According to r²SCAN+rVV10, La2BiSb (R-3m) has a density ρ of 7.10 g/cm^3, a decomposition energy (negative if stable) of 0 meV/atom, a cohesion energy of 4.86 eV/atom and a total DOS at the Fermi energy of 0.08 per eV per atom. At the DFT (r2SCAN) level, ilmenite NiTiO3 shows a density ρ of 5.13 g/cm^3, a decomposition energy (negative if stable) of -7 meV/atom and a cohesion energy of 6.05 eV/atom. In the lab, it shows a density of 5 g/cm³ (hexagonal, 298 K).